Calculated properties

Compound; Symmetry; Case; Functional; Lattice strain perpendicular to the (001) planes [%]
Hf2N; P42/mnm; +3.6% biaxial strain in the (001) plane; PBEsol; -1.647
WTi2; I4/mmm; +0.75% biaxial strain in the (001) plane; PBEsol; -0.956